Calculated properties

compound	method	Nb-F distance (reacting bond in the first reactant) [Å]	Nb-F Mayer bond order (reacting bond in the first reactant)	Hirshfeld charge on the Nb in the first reactant [e]	H-O distance (reacting bond in the second reactant) [Å]	H-O Mayer bond order (reacting bond in the second reactant)
gas-phase reaction of NbF5 with CH3C(O)OH to form Nb(CH3C(O)O)F4 by proton transfer and HF elimination	ωB97X-D3(BJ)	1.87	0.93	1.16	0.97	0.95